{"formula": "Ca2Rh12Si7", "sg": "P-6", "xc": "r²SCAN, from the Fermi surface", "⟨ωp⟩ [eV]": 1.96}
{"formula": "AgCdGaTe3", "sg": "I-42d", "xc": "HSE06+D3", "computed smallest direct gap [eV]": 1.33, "computed band gap with SOC [eV]": 1.10, "density [g/cm^3]": 6.09, "signed distance to the hull of all other phases (positive above) [meV atom⁻¹]": 10}
{"formula": "tetragonal CuHg₂BS₄", "sg": "I4̄", "xc": "the study of doping limits (r²SCAN+rVV10, against HSE06's band edges)", "n-type dopability limit below the conduction-band minimum (CBM) [eV]": 0.43, "p-type doping limit relative to the valence band maximum [eV]": 0.06}
{"formula": "TmRhZn", "sg": "Pnma", "xc": "r²SCAN", "shear modulus [GPa]": 34, "tensile modulus [GPa]": 93}
{"formula": "orthorhombic C₃O₆N₈", "sg": "P2₁2₁2", "xc": "HSE06", "computed smallest direct gap [eV]": 3.95}
{"formula": "Ag8Bi7RuF32", "sg": "I4/mmm", "xc": "r²SCAN0", "remark": "the magnetic order is undecided", "maximum local magnetic moment [Bohr magnetons]": 3.69, "saturation magnetization [T]": 0.08}
{"formula": "tetragonal Mg₃Ir₄Sn", "sg": "I4/mmm", "xc": "r²SCAN", "volume per atom [A^3/atom]": 15.2}
{"formula": "SiTe", "sg": "R3m", "xc": "r²SCAN", "volume per atom [A^3/atom]": 25.3}
{"formula": "tetragonal Ca₅ZnO₆", "sg": "P4/mmm", "xc": "r²SCAN", "volume per atom [A^3/atom]": 13.2}
{"formula": "monoclinic Pb₂O₃", "sg": "P2₁/c", "xc": "G0W0 with spin-orbit coupling", "computed band gap [eV]": 2.22}
{"formula": "tetragonal Ga₄SnSb₂Te", "sg": "I4̄2m", "xc": "r²SCAN+rVV10", "computed band gap [eV]": 0.46}
{"formula": "tetragonal Ti₂Mo", "sg": "I4/mmm", "xc": "r²SCAN", "formation energy [eV atom⁻¹]": -0.04}
{"formula": "trigonal K₃NaFe₂O₈", "sg": "P3̄m1", "xc": "r²SCAN+U", "shear modulus [GPa]": 20, "tensile modulus [GPa]": 51}
{"formula": "In2HfS3", "sg": "P21/m", "xc": "a calculation of effective masses (r²SCAN on HSE06's structure, without spin-orbit coupling)", "abs(Ec↑ − Ec↓) [eV]": 0.00, "energy of the next band above the CBM at the same k-point, relative to the CBM [eV]": 0.20, "minimum splitting between the top two valence bands near the VBM [eV]": 1.31, "mh* along the lightest direction [m_e]": 0.15, "effective hole mass mh* along the direction of largest mass [m_e]": 1.24, "magnitude of the exchange splitting of the valence band edge [eV]": 0.00}
{"formula": "orthorhombic Sr₂SiO₄", "sg": "Pnma", "case": "(301) facet", "xc": "r²SCAN", "ionization energy [eV]": 4.77}
{"formula": "tetragonal ScNi₂Si₂", "sg": "I4/mmm", "case": "(103) facet", "xc": "RPBE", "Ead of H using RPBE [eV]": -0.23, "Ead of S using RPBE [eV]": -1.88, "ΔE_H* − ΔE_S* (RPBE) [eV]": 1.66}
{"formula": "orthorhombic Ti₂VO₄", "sg": "Fdd2", "case": "(100) facet", "xc": "r²SCAN+U", "surface formation energy [J/m^2]": 1.61}
{"formula": "monoclinic ScAl₃N₄", "sg": "Pm", "case": "(010) facet", "xc": "r²SCAN+rVV10", "ionisation potential from a semi-local functional [eV]": 5.29, "electron affinity (semilocal DFT) [eV]": 1.16}
{"formula": "CsMo3S3", "sg": "P63/m", "case": "(10-10) surface", "xc": "RPBE", "remark": "relaxed again to a volume 10% larger than its try's", "Ead of O using RPBE [eV]": 1.80, "Ead of C using RPBE [eV]": 3.58, "ΔE_C* − ΔE_O* (RPBE) [eV]": 1.777}
{"formula": "orthorhombic ScMnSi", "sg": "Pnma", "xc": "r²SCAN", "volume per atom [A^3/atom]": 16.5}
{"formula": "hexagonal TiTa₂AlC₂", "sg": "P6₃/mmc", "case": "(0001) facet", "xc": "r²SCAN", "surface formation energy [J/m^2]": 2.62}
{"formula": "orthorhombic CdIn₂Br₄", "sg": "Pbam", "case": "(110) facet", "xc": "r²SCAN", "ionization energy [eV]": 5.57}
{"formula": "cubic Hf₂Co₂₁B₆", "sg": "Fm3̄m", "case": "(111) facet", "xc": "RPBE", "Ead of H using RPBE [eV]": -0.57, "CH₃ adsorption energy using the revised PBE functional of Hammer, Hansen and Nørskov [eV]": 0.41, "relative adsorption energy Ead(H) − Ead(CH₃) at the RPBE level [eV]": -0.98}
{"formula": "monoclinic CaRh₃P₂", "sg": "C2/m", "xc": "r²SCAN", "magnetization M [Bohr magnetons per atom]": 0.00}
{"formula": "MgTa2O6", "sg": "P42/mnm", "case": "neutral O vacancy, O-rich", "xc": "r²SCAN", "energy of formation [eV]": 6.93}
{"formula": "tetragonal KAu₃Tl₄", "sg": "P4/mmm", "xc": "r²SCAN", "formation energy [eV atom⁻¹]": -0.15}
{"formula": "CdGeO₃ ilmenite", "sg": "R3̄", "case": "(0001) facet, atoms: as cut, against: water", "xc": "band alignment (HSE06, as a correction to r²SCAN+rVV10)", "CBM energy above the H⁺/H₂ level at pH 7 (HSE06) [eV]": 2.66, "band-edge overpotential for oxygen evolution χ(O₂) at pH 7 (HSE06) [eV]": -0.46, "min(HER margin, OER margin) at pH = 7 from HSE06 [eV]": -0.46}
{"formula": "Ba2CuIrO6", "sg": "I4/m", "case": "double counting: following, kelvin: 600", "xc": "r²SCAN+DMFT at 600 K, paramagnetic", "paramagnetic DMFT band gap [eV]": 0.0, "maximum persistent local magnetic moment along one axis in the paramagnetic state (DMFT) [Bohr magnetons]": 0.79, "largest single-axis instantaneous local moment from dynamical mean-field theory [Bohr magnetons]": 0.92}
{"formula": "monoclinic BeP₂", "sg": "C2/c", "case": "Ti replacing P", "xc": "r²SCAN, against HSE06's band edges", "donor ionisation energy (EC − ED) [eV]": 0.61, "deepest defect level measured from the nearest band edge [eV]": 0.61}
{"formula": "tetragonal Hf₂Zr₂O", "sg": "P4/mmm", "xc": "LDA", "magnetization M [Bohr magnetons per atom]": 0.00}
{"formula": "Sr24MnHf3O32", "sg": "Pm-3m", "xc": "r²SCAN", "volume per atom [A^3/atom]": 17.1}
{"formula": "orthorhombic CeNiGa", "sg": "Pnma", "xc": "r²SCAN", "shear modulus [GPa]": 31, "tensile modulus [GPa]": 80}